Calculated properties

Task: estimate the r²SCAN result for interstitial F at the coincidence interface of Al-terminated θ-CuAl2(001) with Ti(0001) (most stable interstitial site, one solute atom per 1.08 nm², matched at 3:15 surface cells, rotated by 15°, Ti strained by 0.1% and -3.6%) (remark: not checked against measurements; an idealized interface, with no sites tried inside the Ti; the partner has distorted; may depend strongly on the coverage; the host has moments that may be an artifact; the interface was relaxed in a higher electronic state).
Answer: segregation energy from an interstitial site in bulk CuAl2 (negative if bound) -0.66 eV